Task: estimate the PBEsol ΔSCF on r²SCAN geometries result for the Sc(Hf)-H(i) complex in monoclinic hafnium oxide (charge 0, atom: Sc with 7 O at 2.10 to 2.21 Å and 1 H at 2.23 Å, part of the defect) (remark: such values missed their lab check, which had only other elements).
Answer: Sc 2p binding energy minus that of scandium substituting for hafnium in charge state -1 0.32 eV

Task: estimate the HSE06 ΔSCF on r²SCAN geometries result for the Sc(Ga)-Be(i) complex in wurtzite gallium nitride [P6_3mc] (charge +2, atom: Sc with 4 N at 2.05 to 2.16 Å, part of the defect) (remark: such values missed their lab check, which had only other elements).
Answer: Sc 2p binding energy minus that of scandium substituting for gallium in charge state 0 1.14 eV